Computed values

optB88-vdW on rev-vdW-DF2 geometries gives an ordered monolayer of the phosphonic acid C12H27O3P (R-PO(OH)2 → RPO3H* + ½ H2, R = dodecyl) on bare Cu(100) substrate (remark: not checked against measurements; a small difference, which magnifies errors; at one density or more, a proton has passed between the heads, so the equation gives their average form) a ΔE per added molecule (4.51 → 5.26 molecules/nm², ΔE < 0 favorable) of -3.0 eV.
RPBE//r2SCAN+rVV10 predicts that an inhibitor layer of N,N-dimethylaniline (bound by PhNMe2 → C8H10N* + ½ H2) on clean tungsten (110) surface (A = 1.48 nm² per cell) (remark: r2SCAN+rVV10 missed its lab check on layers' densities and losses) has a coverage-dependent reaction energy per added molecule (0 to 0.7 molecules per nm²) of -0.71 eV, a coverage-dependent reaction energy per added molecule (0.7 to 1.3 molecules per nm²) of -0.26 eV and a coverage-dependent reaction energy per added molecule (1.3 to 2 molecules per nm²) of 0.62 eV.